Crystal	Symmetry	System	Theory	Result
CrCaF6	R-3, #148	neutral fluorine vacancy (V_F), cell size N_atoms = 32	PBEsol	density of states within about 0.4 eV of the Fermi level 0.503 states/eV per atom; spin polarisation near the Fermi level 100 %; net spin moment of the cell 9 μB; largest spin moment on one atom 2.066 μB
Sc4CP2	Pbam, #55	-	MACE-MPA-0 (machine-learned potential)	bulk modulus 99 GPa